1. cyclo[CCHCHCHCH] on Ir(111) + 3.9 N/nm², surface cell area 1.03 nm²: r2SCAN+rVV10//rev-vdW-DF2 (remark: the same calculation in rev-vdW-DF2 missed its lab check on clean surfaces) E_f (vs. CH4(g), H2(g)) 5.66 eV, shift in adsorption energy vs. the clean surface (positive if weaker) 0.43 eV